Computed values

crystal	space group	case	method	remark	result
Ga<sub>2</sub>Rh<sub>2</sub>Sr	I4/mmm	neutral missing Sr atom, simulation box of 25 atoms	r2SCAN+SOC	-	density of states within about 0.4 eV of the Fermi level 0.272 states/eV per atom
GaAl<sub>7</sub>In<sub>2</sub>Au<sub>6</sub>Ca<sub>4</sub>	I-42m	-	r2SCAN	-	energy of formation -0.60 eV/atom
AlB2-type NbB<sub>2</sub>	P6/mmm	Br atom occupying a B lattice site, x_Br = 6.25%	SCAN+rVV10	-	density of states within about 0.4 eV of the Fermi level 0.333 states/eV per atom
Zn<sub>2</sub>Co<sub>5</sub>Fe	I4/mmm	(100) facet, 5.9-Å-thick slab	r2SCAN	-	density of states within about 0.2 eV of the Fermi level 0.742 states/eV per atom; spin polarisation near the Fermi level -48.59 %; largest spin moment on one atom 2.988 μB
tetragonal Na3CoO2	P42/mnm	-	r2SCAN	-	energy of formation -1.26 eV/atom
PtCuSrGe<sub>2</sub>	I-4m2	-	PET-OMAD-S (machine-learned potential)	-	volume 18.8 Å³/atom
MgCd3S4	P3m1	Zn substituting for Cd (site 1 of 3), 1 in 12	r2SCAN	-	lattice constant a 4.107 Å; lattice constant c 13.33 Å; mean distance from the doped site to its 4 nearest neighbours 2.371 Å; change in volume per atom -1.624 %
Zr2CoNiSb2	I-42d	(110) surface, 4.3 Å film	PBEsol	-	surface energy 1.63 J/m2
Pt5Pd2Zn	C2/m	-	HSE06	-	density of states within about 0.4 eV of the Fermi level 0.698 states/eV per atom
Ga<sub>2</sub>PSb	I-42d	(110) facet, 16.3-Å-thick slab	HISS	-	calculated smallest direct gap 2.024 eV
BiSrNO<sub>5</sub>	P1	Sn atom occupying a Bi lattice site, substitution level 1/4	PBEsol+D3(BJ)	-	calculated gap between filled and empty levels 0.653 eV
InZr<sub>2</sub>N	Cmcm	(001) facet, 6.9-Å-thick slab	r2SCAN+SOC	doubtful: it includes the strain energy of another functional's geometry	surface energy 1.31 J/m2
LaScP2	R-3m	-	WC	doubtful: it includes the strain energy of another functional's geometry	energy of formation -1.52 eV/atom
ZnMgSrGe<sub>2</sub>	F222	-	PET-OMAD-S (machine-learned potential)	-	volume 21.2 Å³/atom
NiCN<sub>2</sub>	Cmcm	As atom occupying a N lattice site, substitution level 1/16	PBEsol	-	lattice constant a 3.116 Å; lattice constant b 5.360 Å; lattice constant c 9.351 Å; mean distance from the doped site to its nearest neighbour 1.760 Å; change in volume per atom 5.163 %
HgNiF<sub>6</sub>	R-3	Ir atom occupying a Ni lattice site, substitution level 1/4	r2SCAN	-	lattice constant a 5.033 Å; lattice constant c 14.24 Å; mean distance from the doped site to its 6 nearest neighbours 1.929 Å; change in volume per atom 3.848 %